Compound, Symmetry, System, Functional, Remark, Result
Cu at the Rh/TiN coincidence phase boundary with (111) planes facing each other and Ti-terminated TiN, -, "one solute atom per 1.00 nm², matched at 16:13 surface cells, rotated by 13.9°, TiN strained by -0.4% and -0.4%", r2SCAN, "this method missed its lab check; an idealized interface, with no sites tried inside the TiN; the conductor would break within itself first", "Rice-Wang strengthening energy per solute atom (positive = strengthening, negative = embrittling), solute remaining on the Rh surface -0.20 eV; change in ideal work of separation per area, solute remaining on the Rh surface -0.03 J m-2"
bare Ru(0001), -, "tricarbonyl(1,3-cyclohexadiene)ruthenium adsorbed on a full inhibitor layer of butylphosphonic acid (bound by BuPO3H2 → PC4H10O3* + ½ H2; 5.7 per nm²), less one molecule per cell,, 1.57 nm² cell, gas at 10 Pa", transition-state theory on optB88-vdW//r²SCAN+rVV10, not checked against measurements; the reference layer relaxed to a lower form; with estimated vibrations, "log10 of the equilibrium site occupancy (fraction of sites) by the intact molecule at 250 °C, neglecting reactions -8.3"
Rh(100) with one Rh atom 1.8 Å below the surface replaced by Br, -, Br relaxes off the site, rev-vdW-DF2, "this method missed its lab check on pure metals; metastable, as the impurity lies over 1 eV lower away from the site", "E_f(Br_Rh) vs. HBr(g) − 0.5 H₂(g) and solid Rh 2.46 eV; impurity segregation energy, E(this site) − E(same site type 3.7 Å deep) -0.55 eV"
three-Ga-backed N dangling-bond trap near the Al₂SiO₅-on-GaN(0001) interface, -, "1.2 Å into the GaN from interface 2, the N face, (000-1), of GaN against Al2SiO5", HSE06, one site in one model; this method failed its lab check on Si and SiC, "ε(0/-1) − E_VBM, a-Al₂SiO₅ 2.60 eV; trap depth below the conduction band of amorphous Al₂SiO₅, 0/-1 transition 3.11 eV"
"m-Hf₀.₅Zr₀.₅O₂ (-111) slab in vacuum (P21/c, 6 cation layers)", -, "Hf and Zr in alternate planes, bare, doped with 2 La for Hf and 1 O vacancy per 44 Å² cell, dopants in the second cation layer", one-shot HSE06 on r²SCAN+rVV10 orbitals and geometries, not checked against measurements; includes a move of the O vacancy to the surface; the k-mesh can miss a band edge, vacuum level on the side nearer the dopants minus the valence band edge energy 7.52 eV; ionization energy at the surface far from the dopants 7.57 eV; electron affinity (EA) at the face closest to the dopants 2.29 eV; electron affinity χ on the far side of the film 2.34 eV; computed bandgap energy (counting any surface states) 5.23 eV
reaction Hf(N(CH3)2)2(NH2)* + H* → Hf(N(CH3)2)(NH2)* + HN(CH3)2* on Hf/N-terminated HfN(100), -, -, r²SCAN+rVV10//rev-vdW-DF2, this method puts whole depositions too far uphill; the program warned about an electronic state, reaction energy with each species adsorbed separately 0.94 eV
Lu6 Ni2 Sn1, "Immm, no. 71", "r2SCAN structure, axes a < b < c", HSE06 + Boltzmann transport with a constant mean free path, not checked against measurements, "three-axis average of the transverse orbital MR at a field-mean free path product of 100 T nm 4.7 %; three-axis average of the transverse orbital MR at a field-mean free path product of 1000 T nm 130 %; longitudinal orbital MR (three-axis average, field × mean free path = 100 T nm) 1.8 %; longitudinal orbital MR (three-axis average, field × mean free path = 1000 T nm) 32 %"
IrH(PF3)4 adsorbed on Si-terminated IrSi(011) (axes b < a < c) precovered with 5.1 Cl per nm², -, 1.57 nm² cell, rev-vdW-DF2, -, d_max(Ir-P) within the adsorbate 2.25 Å; d_max(F-P) within the adsorbate 1.58 Å; adsorbate Ir–H bond length 1.64 Å
Pt2 Si1, "I4/mmm, no. 139", point defect Oᵢ, PBEsol + defect scattering theory, not checked against measurements; spin-orbit coupling would change it, isotropic average of the dilute-limit defect resistivity per at.% 14.8 μΩ cm per at.%
the gas-phase dissociative ionization e⁻ + SiF2Br2 → SiF2Br + Br⁺ + 2 e⁻, -, -, B2GP-PLYP-D3(BJ)//ωB97X-D3(BJ), not checked against measurements, 0 K thermochemical threshold energy 15.70 eV
"HfO₂ (polar orthorhombic, Pca2_1) co-doped with La on 3.12% and Al on 3.12% of cation sites, with charge-compensating vacancies on 1.56% of the O sublattice", -, "stress-free, one quasi-random Hf30LaAlO63 cell, single domain, axis 1 the long one and 3 along the polarization as counted from fluorite", r2SCAN, not checked against measurements, "33 component of the piezoelectric strain tensor d -2.2 pm/V; 31 component of the piezoelectric strain tensor d -3.0 pm/V; 32 component of the piezoelectric strain tensor d -2.5 pm/V; 15 component of the piezoelectric strain tensor d -3.0 pm/V; 24 component of the piezoelectric strain tensor d 5.3 pm/V; film piezoelectric modulus d33,f under substrate clamping, along c -3.77 pm/V"
ZnO in the NaCl (B1) structure containing 4.17% magnesium on the metal sites, -, "stress-free, one quasi-random Zn46Mg2O48 cell", r2SCAN, not checked against measurements, cell length a 4.264 Å
aqueous cleavage of the Si-H bond of Si(SiH3)(PH2)(OH)-H (a cluster model of silicon with phosphorus) by HF, -, "3 further explicit waters, etchant at 1 mol/L, associative path", r²SCAN-D4/SMD//B3LYP-D4, this method missed its lab check, Gibbs free energy of activation ΔG‡ at 25 °C for the greatest climb from the reactants or any previously reached minimum 46.5 kJ/mol; log10 of the Eyring rate constant per bond (s⁻¹) at 25 °C and 1 M etchant 4.6
3C-SiC, -, point defect Ta_C, r2SCAN, the spin is unsure, "number of unpaired electrons (q = +3) 0.0; number of unpaired electrons (q = +2) 1; number of unpaired electrons (q = +1) 0.0; local magnetic moment on the Ta atom in charge state +2, within its PAW sphere 0.33 Bohr magnetons"
amorphous In-Ga-O with In:Ga = 2:1, -, "O atom (bonded to 3 In; 3.00 Å from the defect) at an O vacancy holding one H (charge +1; as H on metal; the missing O was bonded to 2 In and 1 Ga; nearest metals In at 1.9 Å, In at 2.1 Å, Ga at 2.6 Å, Ga at 3.1 Å and Ga at 3.3 Å)", r2SCAN, such values missed their lab check; a learned potential made the glass, ¹⁷O NMR quadrupolar coupling parameter C_Q 3.30 MHz; EFG asymmetry parameter η 0.31
"OH/NH-terminated β-Si₃N₄(0001) (6.0 OH/nm², 6.0 NH/nm²)", -, "etch step (*N)2(*NH)Si(OH) + HF(g) → (*N)2(*NH)SiF + H2O(g) (HF replacing OH, with a neighbouring group of the surface as the proton's relay), 1.50 nm² cell", r²SCAN+rVV10, "not checked against measurements; the surface is metastable, as it has a lower form", adsorption energy E_ads before reaction (negative = exothermic) -0.59 eV; reaction energy ΔEr (free reactants → free products) -0.32 eV; ΔE_rxn from isolated reactants to adsorbed products (before desorption) -0.88 eV; desorption energy of the gas-phase product 0.56 eV
gas-phase reaction MoBr4 + H2 → MoHBr3 + HBr, -, -, transition-state theory on PBE0-D3(BJ)//ωB97M-V, not checked against measurements; the saddle lies below the separated products; oxidative addition wasn't searched, log10 of the reaction frequency per molecule (s⁻¹) in 100 Pa of co-reactant at 200 °C -7.1; log10 of the reaction frequency per molecule (s⁻¹) in 100 Pa of co-reactant at 300 °C -5.0; log10 of the reaction frequency per molecule (s⁻¹) in 100 Pa of co-reactant at 400 °C -3.5
gas-phase reaction ZrCl₄ + CH₃OH → Zr(CH₃O)Cl₃ + HCl, -, -, ωB97M-V//ωB97X-D3(BJ), this method missed its lab check on transition metals' reaction enthalpies, reaction enthalpy ΔHr (298 K) -9.4 kJ/mol; ΔGr at 1 bar and 100 °C -7.8 kJ/mol; ΔGr at 1 bar and 200 °C -6.7 kJ/mol; ΔGr at 1 bar and 300 °C -5.7 kJ/mol; ΔGr at 1 bar and 400 °C -4.6 kJ/mol
"H₂/RhSi(011) (MnP-type, Si-terminated, axes b < a < c)", -, -, rev-vdW-DF2, this method missed its lab check on binding energies, harmonic free energy of adsorption at 10 Pa and 200 °C 0.66 eV; harmonic free energy of adsorption at 10 Pa and 300 °C 0.79 eV; harmonic free energy of adsorption at 10 Pa and 400 °C 0.93 eV
the reaction TiBr4* → TiBr3* + Br* on Si-terminated C54-TiSi2(111) precovered with 8.8 Br per nm², -, 1.36 nm² cell, RPBE//rev-vdW-DF2, "the layer has a lower arrangement that the search missed; the barrier may be too high, as the path starts above the reactants' lowest state; the surface itself rearranges; the layer rearranges into a higher form than its reference, and a lower one may exist; the search may have missed a lower arrangement of the layer; may include a further rebuilding of the surface; the layer is metastable; DFT didn't follow the whole path", transition-state energy referenced to the vapour-phase reactant 4.11 eV
acid ionization reaction HCO₃⁻(aq) ⇌ H⁺(aq) + CO₃²⁻(aq), -, "ligand, in any protonation state: carbonate", r²SCAN-D4/SMD//B3LYP-D4 with 12 explicit outer waters, the method's mean absolute error on like measurements is 2.0 log units, pKa value at 25 °C 9.3
insertion reaction In(CH₃)₃ + SiF₂ → In(SiF₂CH₃)(CH₃)₂ in the gas phase, -, -, PW6B95-D3(BJ)//ωB97X-D3(BJ), -, reaction enthalpy ΔHr (298 K) -179.1 kJ/mol
"m-ZrO₂ (-101) slab in vacuum (P21/c, 8 cation layers)", -, with 3 × (O added as a peroxide) on each face per 35 Å² cell, r²SCAN+rVV10, not checked against measurements; the k-mesh can miss a band edge, E_vac − E_VBM averaged over both surfaces 7.37 eV; electron affinity averaged over both surfaces 4.15 eV; computed bandgap energy (counting any surface states) 3.22 eV
neutral Kr atom interacting with a neutral Rh atom in vacuum, -, "lowest electronic state found, spin-unrestricted", scalar-relativistic PBE0, unlike r2SCAN's, net number of unpaired electrons at 0.35 Å 3; net number of unpaired electrons at 2.6 Å 1
initially bare rutile SnO₂(110) surface at HCl coverage of 3.1 nm⁻², -, 1.29 nm² cell, r²SCAN+rVV10, sensitive to the slab's thickness, mean Bader charge per added chlorine atom bonded to 1 Sn -0.61 e; average Cl-Sn distance for added Cl with 1 bonded Sn neighbors 2.397 Å
La3 Pd5 Si1, "Imma, no. 74", "r2SCAN structure, axes a < c < b", LAK + Boltzmann transport with a constant mean free path, the same calculation in r2SCAN missed its lab check, 1/(e·abs(mean RH)) at 295 K 1.15 ×10²² cm⁻³; 295 K Hall mobility per nm of MFP 1.70 cm²/(V s)
Lu1 Ni1, "Pnma, no. 62", "r2SCAN structure, axes b < c < a", HSE06, -, Sharvin conductance per unit area through the (001) plane 0.394 ×10¹⁵ S/m²; Sharvin conductance per unit area through the (100) plane 0.566 ×10¹⁵ S/m²; Sharvin conductance per unit area through the (010) plane 0.649 ×10¹⁵ S/m²; Sharvin conductance per unit area through the (110) plane 0.669 ×10¹⁵ S/m²; Sharvin conductance per unit area through the (101) plane 0.468 ×10¹⁵ S/m²; Sharvin conductance per unit area through the (011) plane 0.567 ×10¹⁵ S/m²
beta-Ga₂O₃, -, "N_O–Vac_Ga center, charge -1, spin 1/2, on the Ga site with 4 O at a mean 1.84 Å and the O site with 3 Ga at a mean 1.87 Å, about C1 symmetry, nucleus: O with 3 Ga at 1.89 to 1.94 Å, 2.62 Å from the atom with the most spin", DD-PBE0 on HSE06 geometries, this charge is never the stable one, ¹⁷O A_iso -11.7 MHz; anisotropic part b of the ¹⁷O hyperfine interaction (A∥ = a_iso + 2b) -4.11 MHz; quadrupolar coupling constant χ of oxygen-17 3.05 MHz; integrated spin magnetization in the atom's Voronoi volume 0.023 electrons
gaseous Ta(OEt)2⁺, -, "singlet, cation of: diethoxotantalum", ωB97M-V//ωB97X-D3(BJ), a ground state's spin is unsure; spin-contaminated, "singlet–triplet splitting ΔEST (triplet minus singlet, no ZPE) 0.10 eV"
non-crystalline InGaZnO₄, -, "O atom (bonded to 1 In, 2 Ga and 1 Zn; 2.59 Å from the defect) at interstitial H (charge -1; as H on metal; nearest metals Zn at 1.6 Å, Zn at 1.7 Å, In at 3.2 Å, In at 3.2 Å and Ga at 3.3 Å)", LAK on r²SCAN geometries, such values missed their lab check; a learned potential made the glass; usually not the lowest form at this charge, ¹⁷O NMR quadrupolar coupling parameter C_Q -1.74 MHz
gas-phase reaction PH2Et → PH3 + C2H4, -, -, ωB97M(2)//PBE0-D3(BJ), not checked against measurements, ΔrH(298 K) 102.7 kJ/mol
gas-phase dissociative ionization e⁻ + In(allyl)Me2 → In(allyl)Me + CH3⁺ + 2 e⁻, -, -, PBE0-D3(BJ)//ωB97X-D3(BJ), not checked against measurements, 0 K thermochemical threshold energy 12.52 eV